Computed values

LDA gives Fe8Co2Si (C2/m, #12) (remark: doubtful: it includes the strain energy of another functional's geometry) a formation energy from the elements of -0.04 eV per atom. r2SCAN+SOC predicts that Ra2Sn (Fm-3m, #225) has a formation energy from the elements of -0.60 eV per atom. PBEsol gives YRhCd4 (F-43m, #216) a formation energy from the elements of -0.18 eV per atom. LDA predicts that a sheet of Mo2STe3 (C2/m) (1 layer) (remark: doubtful: it includes the strain energy of another functional's geometry) has a formation energy from the elements of -0.41 eV per atom. HSE06 predicts that Pt3GeBi5 (P31m, #157) (remark: doubtful: it includes the strain energy of another functional's geometry) has a formation energy from the elements of -0.29 eV per atom. HSE06 gives Sc2Zr2Fe2Si3Ge (Cm, #8) a formation energy from the elements of -0.57 eV per atom. HSE06 predicts that Cu2SiTe3 (Cc, #9) has a formation energy from the elements of -0.20 eV per atom. PET-MAD-S 1.6 (machine-learned potential) predicts that Nb4N5 (I4/m, #87) has a formation energy from the elements of -1.25 eV per atom.